DFT results

1. HgCu<sub>2</sub>SiS<sub>4</sub> (I-42m, no. 121), at 4 GPa: PET-MAD-S 1.6+D3(BJ) (machine-learned potential) cell volume per atom 18.0 Å3/atom